DFT results

Au1 Cu1 O4 Pb2 (P4/mmm) (at the lattice parameters of Ba₂CuAuO₄) was studied in HSE06 hybrid DFT, where its frequency of the lowest Γ-point optical mode (negative values denote imaginary frequencies) equals -115.4 cm-1.
Within DFT (PBEsol), titanium digermanide (TiGe₂) (P6₂22) is found to have a frequency of the lowest Γ-point optical mode (negative values denote imaginary frequencies) of 102.7 cm-1.